Calculated properties

According to DFT-r2SCAN, orthorhombic YIr₂Si₄ (space group Pnma, No. 62) has a mean interband ε2 from 800 to 2500 nm of 20.

According to DFT-r2SCAN, orthorhombic Ru₅Zn₂B₄ (space group Pbam, No. 55) has a mean interband ε2 from 800 to 2500 nm of 21.

At the DFT-r2SCAN level, tetragonal Y₂MoRu₅B₂ (space group P4/mbm, No. 127) shows a mean interband ε2 from 800 to 2500 nm of 31.

According to DFT-r2SCAN, tetragonal Ca₂MgPd₃Sb₄ (space group P4̄m2, No. 115) has a mean interband ε2 from 800 to 2500 nm of 23.

According to DFT-r2SCAN, hexagonal Zr₅CdPb₃ (space group P6₃/mcm, No. 193) has a mean interband ε2 from 800 to 2500 nm of 26.

At the DFT-r2SCAN level, La2Ir2Cu (space group Immm) shows a mean interband ε2 from 800 to 2500 nm of 28.

According to DFT-r2SCAN, tetragonal Ti₂PdCu₃Al₂ (space group P4̄m2, No. 115) has a mean interband ε2 from 800 to 2500 nm of 29.

According to DFT-r2SCAN, ScHf3 (space group P63/mmc) has a mean interband ε2 from 800 to 2500 nm of 32.

According to DFT-r2SCAN, trigonal ZnPt₂Se₃ (space group P3̄m1, No. 164) has a mean interband ε2 from 800 to 2500 nm of 27.

At the DFT-r2SCAN level, marcasite-type CoTe₂ shows a mean interband ε2 from 800 to 2500 nm of 24.

At the DFT-r2SCAN level, hexagonal Ti₃NiAl₃Si₂ (space group P6̄2m, No. 189) shows a mean interband ε2 from 800 to 2500 nm of 35.

At the DFT-r2SCAN level, tetragonal LaMg₄In₂ (space group P4₂/mnm, No. 136) shows a mean interband ε2 from 800 to 2500 nm of 39.

According to DFT-r2SCAN, orthorhombic YRh₂Si₄ (space group Pnma, No. 62) has a mean interband ε2 from 800 to 2500 nm of 21.

According to DFT-r2SCAN, monoclinic Pd₃Au₄Zn₂ (space group C2/m, No. 12) has a mean interband ε2 from 800 to 2500 nm of 34.

According to DFT-r2SCAN, tetragonal Ba₂Ga₇Al (space group P4̄m2, No. 115) has a mean interband ε2 from 800 to 2500 nm of 28.

According to DFT-r2SCAN, Y2Cu2Sn (space group P4/mbm) has a mean interband ε2 from 800 to 2500 nm of 32.